{"compound": "zinc-blende BN", "system": "beryllium substituting for boron adjacent to magnesium substituting for boron, charge -1, spin 1/2, about Cs symmetry, nucleus: N with 4 B at 1.54 to 1.57 Å, 2.31 Å from the atom with the most spin, mean of 2 alike", "method": "HSE06", "principal ¹⁴N hyperfine value (smallest in size) [MHz]": 3.02, "principal ¹⁴N hyperfine value (middle in size) [MHz]": 3.18, "principal ¹⁴N hyperfine value (largest in size) [MHz]": 14.2, "core-polarization part of the isotropic ¹⁴N hyperfine coupling [MHz]": -3.48}
{"compound": "ring opening of adsorbed cyclo[CCCHCHCH] to CCHCHCHC* on Pt(111)", "method": "harmonic transition-state theory on RPBE//rev-vdW-DF2", "log10 of the forward rate constant in s⁻¹ (200 °C)": 8.9, "log10 of the forward rate constant in s⁻¹ (300 °C)": 9.7, "log10 of the forward rate constant in s⁻¹ (400 °C)": 10.2, "log10 of the backward rate constant in s⁻¹ (300 °C)": -1.4}